Calculated properties

the gas-phase dissociative ionization e⁻ + GaO2 → GaO⁺ + O + 2 e⁻ | CCSD(T)//ωB97X-D3(BJ) (remark: not checked against measurements) | Eth (thermochemical, 0 K) 13.11 eV
V(NH2)2 + O⁻ channel of DEA to gaseous VO(NH2)2 | PBE0-D3(BJ)//ωB97X-D3(BJ) (remark: not checked against measurements) | Eth (thermochemical, 0 K) 5.00 eV
the gas-phase dissociative electron attachment e⁻ + Ni(CO)2 → Ni(CO)⁻ + CO | CCSD(T)//ωB97X-D3(BJ) (remark: not checked against measurements) | Eth (thermochemical, 0 K) 1.14 eV
gas-phase dissociative electron attachment e⁻ + SiF3(Me-amd) → SiF2(Me-amd)⁻ (rearranged) + F, Me-amd: N,N'-dimethylacetamidinato | r2SCAN-D4//ωB97X-D3(BJ) (remark: not checked against measurements) | Eth (thermochemical, 0 K) 5.35 eV
gas-phase dissociative electron attachment e⁻ + IrMe(CO)3 → Ir(CO)3 + CH3⁻ | B2GP-PLYP-D3(BJ)//ωB97X-D3(BJ) (remark: not checked against measurements) | Eth (thermochemical, 0 K) 2.88 eV
gas-phase dissociative ionization e⁻ + IrCp(CO)(PF3) → IrCp(CO) + PF3⁺ + 2 e⁻ | B2GP-PLYP-D3(BJ)//ωB97X-D3(BJ) (remark: not checked against measurements; a ground state's spin is unsure) | Eth (thermochemical, 0 K) 14.54 eV
ionizing collision of an electron with a free SiOCl2 molecule producing SiOCl + Cl⁺ + 2e | CCSD(T)//ωB97X-D3(BJ) (remark: not checked against measurements) | Eth (thermochemical, 0 K) 17.21 eV
the gas-phase dissociative electron attachment e⁻ + SiH3SiH → Si(SiH3)⁻ + H | CCSD(T)//ωB97X-D3(BJ) (remark: not checked against measurements) | Eth (thermochemical, 0 K) 1.44 eV
EI fragmentation pathway LuO + e⁻ → Lu⁺ + O + 2e⁻ (gas phase) | ωB97M-V//ωB97X-D3(BJ) (remark: not checked against measurements) | Eth (thermochemical, 0 K) 11.77 eV
the gas-phase dissociative ionization e⁻ + Ca(allyl)2 → Ca(allyl)⁺ + allyl + 2 e⁻ | B2GP-PLYP-D3(BJ)//ωB97X-D3(BJ) (remark: not checked against measurements) | Eth (thermochemical, 0 K) 7.82 eV
the gas-phase dissociative electron attachment e⁻ + CrOBr3 → CrBr3⁻ + O | PBE0-D3(BJ)//ωB97X-D3(BJ) (remark: not checked against measurements) | Eth (thermochemical, 0 K) -0.04 eV
gas-phase ion-pair formation e⁻ + As(tBu) → As⁻ + tBu⁺ + e⁻ | B2GP-PLYP-D3(BJ)//ωB97X-D3(BJ) (remark: not checked against measurements) | Eth (thermochemical, 0 K) 8.05 eV
the gas-phase dissociative electron attachment e⁻ + AgCl(CNMe) → Ag(CNMe)⁻ (as loosely held pieces) + Cl, CNMe: methyl isocyanide | ωB97M-V//ωB97X-D3(BJ) (remark: not checked against measurements) | Eth (thermochemical, 0 K) 3.33 eV
the gas-phase dissociative electron attachment e⁻ + GeH2Me2 → GeH2Me + CH3⁻ | CCSD(T)//ωB97X-D3(BJ) (remark: not checked against measurements) | Eth (thermochemical, 0 K) 3.33 eV
the gas-phase ion-pair formation e⁻ + HfCp(NMe2) → HfCp⁺ + NMe2⁻ + e⁻ | PBE0-D3(BJ)//ωB97X-D3(BJ) (remark: not checked against measurements; a ground state's spin is unsure) | Eth (thermochemical, 0 K) 9.28 eV
the gas-phase dissociative electron attachment e⁻ + TiFCl → TiF⁻ + Cl | PBE0-D3(BJ)//ωB97X-D3(BJ) (remark: not checked against measurements) | Eth (thermochemical, 0 K) 4.08 eV